AM05 run on NbTa2Hf3C6 in P-3m1, Ta_Hf[0] (site 2 of 2), periodic cell with 36 atoms finished: density of states within about 0.4 eV of the Fermi level = 0.283 states/eV per atom
r²SCAN run on L10 CuAu in P4/mmm, In_Cu, 1 in every 16 substituted (remark: doubtful: the k-mesh, or the interpolation on it, may be too coarse) finished: lattice constant a = 2.928 Å, lattice constant c = 3.458 Å, mean distance from the doped site to its 12 nearest neighbours = 2.837 Å
r²SCAN run on Ni5Pt3GeSi3 in Pm, Vac_Pt[0] (14-fold site), 24-atom cell, chemical potentials of the pure elements (remark: doubtful: a label or description may not fit the structure that was computed) finished: formation energy = 1.3 eV
r²SCAN run on AlRu6Ti5 in Immm, C_i[0], periodic cell with 24 atoms finished: largest shift of a host atom = 0.304 Å
PBEsol run on PbSr4S5 in I4/mmm finished: elastic Debye temperature = 300.4 K
r²SCAN run on TaVO4 in C2/m, Va_V[0], periodic cell with 36 atoms finished: theoretical gap between filled and empty levels = 0.264 eV
TM run on AuTlThS3 in Cmcm (remark: doubtful: it includes the strain energy of another functional's geometry) finished: formation energy = -1.1 eV/atom
PBEsol run on In2Pt, (101)-oriented film, ~11 Å thick, outermost In replaced by Al finished: work function = 4.5 eV